Calculated properties

| Crystal | Space group | Functional | Result |
|---|---|---|---|
| LaYIr4 | F-43m, #216 | r2SCAN meta-GGA | states at Fermi level with spin-orbit coupling 0.68 per eV per atom; cohesive energy with spin-orbit coupling 6.38 eV/atom |
| L21 TbPd2Sn | - | r2SCAN meta-GGA | states at Fermi level with spin-orbit coupling 0.49 per eV per atom |
| Mn5Te8 | C2/m, #12 | r²SCAN+rVV10 | states at Fermi level with spin-orbit coupling 0.38 per eV per atom |
| TiTa2Nb6 | C2/m, #12 | r2SCAN meta-GGA | states at Fermi level with spin-orbit coupling 1.37 per eV per atom; cohesive energy with spin-orbit coupling 6.41 eV/atom |
| SrRuSb2 | P4/nmm, #129 | r²SCAN+rVV10 | states at Fermi level with spin-orbit coupling 0.43 per eV per atom |
| Hf4AuInN2 | P-6m2 | r2SCAN meta-GGA | states at Fermi level with spin-orbit coupling 0.32 per eV per atom |
| TaCr2Pt8 | Immm, #71 | r2SCAN meta-GGA | states at Fermi level with spin-orbit coupling 0.47 per eV per atom; cohesive energy with spin-orbit coupling 5.47 eV/atom |
| TaPd4Au4 | I4/mmm, #139 | r2SCAN meta-GGA | states at Fermi level with spin-orbit coupling 0.31 per eV per atom |
| TiPdPt14 | P4/mmm, #123 | r2SCAN meta-GGA | states at Fermi level with spin-orbit coupling 1.13 per eV per atom |
| SrHg2 | Imma, #74 | r2SCAN meta-GGA | states at Fermi level with spin-orbit coupling 0.55 per eV per atom |
| Ba3MgSn2O9 | P-3m1, #164 | r2SCAN meta-GGA | states at Fermi level with spin-orbit coupling 0.47 per eV per atom |
| La4AgAuN | Cmcm, #63 | r2SCAN meta-GGA | states at Fermi level with spin-orbit coupling 0.92 per eV per atom |
| Pd8Sb | I4/mmm | r2SCAN meta-GGA | states at Fermi level with spin-orbit coupling 0.98 per eV per atom |
| HfZrInC | R3m, #160 | r2SCAN meta-GGA | states at Fermi level with spin-orbit coupling 0.23 per eV per atom |
| NiCuSb | F-43m | r2SCAN meta-GGA | states at Fermi level with spin-orbit coupling 0.48 per eV per atom |
| MnIr3Al2 | P4/mmm | r2SCAN meta-GGA | states at Fermi level with spin-orbit coupling 0.21 per eV per atom; cohesive energy with spin-orbit coupling 5.76 eV/atom |
| K6Na14MgTl18 | Pm-3, #200 | r2SCAN meta-GGA | states at Fermi level with spin-orbit coupling 0.03 per eV per atom |
| Ti12Sb3Te | Pmmm, #47 | r2SCAN meta-GGA | states at Fermi level with spin-orbit coupling 0.73 per eV per atom |
| CaAuZnAl2 | I4mm, #107 | r2SCAN meta-GGA | states at Fermi level with spin-orbit coupling 0.37 per eV per atom |
| Nb2Ru3Sn | Cmmm | r2SCAN meta-GGA | states at Fermi level with spin-orbit coupling 0.88 per eV per atom |
| KFeNbTe3 | P21/m, #11 | r²SCAN+rVV10 | states at Fermi level with spin-orbit coupling 0.09 per eV per atom |
| Sc4FeSb | C2/c, #15 | r2SCAN meta-GGA | states at Fermi level with spin-orbit coupling 0.56 per eV per atom |
| RbLiTlSe2 | C2/m, #12 | r²SCAN+rVV10 | states at Fermi level with spin-orbit coupling 0.10 per eV per atom |
| ThTcBr | R-3m, #166 | r²SCAN+rVV10 | states at Fermi level with spin-orbit coupling 0.62 per eV per atom |